Calculated properties

Compound  Symmetry  Functional  Result
Mn4Ir2GaSi  P-4m2  r²SCAN  Ir–Si nearest-neighbor distance 2.60 Å; Mn–Ir nearest-neighbor distance 2.60 Å; shortest Mn–Mn bond length 2.63 Å; Mn–Ga nearest-neighbor distance 2.66 Å
In₃Pt₄MgSr₂  P4̄m2, #115  r²SCAN  Pt–In nearest-neighbor distance 2.65 Å; Mg–Pt nearest-neighbor distance 2.70 Å; Sr–Pt nearest-neighbor distance 3.45 Å